- bare TiN(100) slab, reaction Mo(CO)6 → Mo(CO)5* + CO* at a full inhibitor layer of benzotriazole (bound by benzotriazole → C6H4N3* + ½ H2; 5.0 per nm²), less one molecule per cell,, 1.78 nm² supercell, gas pressure 10 Pa: transition-state theory on r²SCAN+rVV10 (remark: not checked against measurements; a higher saddle may lie on the way; with estimated vibrations) Arrhenius activation energy of the reaction from the adsorbed state (250 °C) 3.41 eV, log10 of the prefactor of the reaction from the adsorbed state in s⁻¹ (250 °C) 10.6, log10 of the rate constant of the reaction from the adsorbed state in s⁻¹ (250 °C) -22.2, log10 of the reaction probability per collision (250 °C) -36.0
- hydroxylated monoclinic HfO$_{2}$($\bar{1}$11) surface with 2.3 terminal and 2.3 bridging OH groups per nm², (cyclopentadienyl)tris(dimethylamido)hafnium adsorbed, surface cell area 1.31 nm²: r²SCAN+rVV10 (remark: not checked against measurements) molecular adsorption energy (negative if bound) -1.50 eV
- amorphous SiO$_{2}$ with 4.1×10¹⁴ OH/cm², reaction Ru(tmm)(CO)3 → Ru(tmm)(CO)2* + CO (Ru(tmm)(CO)3 = tricarbonyl(trimethylenemethane)ruthenium) at a full inhibitor layer of phenol (bound by phenol + OH* → C6H5O* + H2O; 4.1 per nm²), less one molecule per cell,, 1.45 nm² supercell, gas pressure 10 Pa: transition-state theory on rev-vdW-DF2//r²SCAN+rVV10 (remark: not checked against measurements; a product has no bond to the surface, and might desorb; from a constrained structure, not a true saddle; one patch of a glass that a learned potential made; the constraint may raise the top; the slab has a lower form; with estimated vibrations) log10 of the net rate per site in s⁻¹, ignoring competing reactions (150 °C) -30.8, log10 of the net rate per site in s⁻¹, ignoring competing reactions (250 °C) -25.2, log10 of the net rate per site in s⁻¹, ignoring competing reactions (350 °C) -21.4
- bare W(110), reaction [C6H5N]H* + SiH3(NiPr2) → [C6H5N]SiH3* + HNiPr2 (SiH3(NiPr2) = (diisopropylamino)silane) at a full inhibitor layer of aniline (bound by aniline → C6H6N* + ½ H2; 2.7 per nm²), 1.48 nm² cell: r²SCAN+rVV10 (remark: not checked against measurements; an unconfirmed saddle; other bonds change too; the true top may be higher) transition-state energy (relative to the separated reactants) -1.25 eV, activation barrier (from the adsorbed state) 0.55 eV
- clean Cu(111) surface, reaction [C4H3S]* + HfCp(NMe2)3 → NMe2* + [C4H3S]Hf(C5H5)(NMe2)2* (HfCp(NMe2)3 = (cyclopentadienyl)tris(dimethylamido)hafnium) at a full inhibitor layer of thiophene (bound by thiophene → C4H3S* + ½ H2; 4.7 per nm²), less one molecule per cell,, 1.48 nm² supercell, gas pressure 10 Pa: transition-state theory on r²SCAN+rVV10 (remark: not checked against measurements; from a constrained structure, not a true saddle; with estimated vibrations) log10 of the prefactor of the reaction from the adsorbed state in s⁻¹ (250 °C) 12.7, log10 of the rate constant of the reaction from the adsorbed state in s⁻¹ (250 °C) -11.0